First-principles data

MACE-MPA-0+D3(BJ) (machine-learned potential) gives Si2CO2 in #119 (remark: doubtful: it relaxed to a cell whose proportions differ from the given one's by over 8%) a V/N of 11.8 Å3/atom.

MACE-MPA-0 (machine-learned potential) gives Eu4Se3S in #221 a V/N of 27.9 Å3/atom.